Simulation summary

We ran DD-r²SCANH on cubic Cs$_{2}$RbAsF$_{6}$ (Fm-3m, No. 225) and found that its calculated direct band gap is 8.095 eV.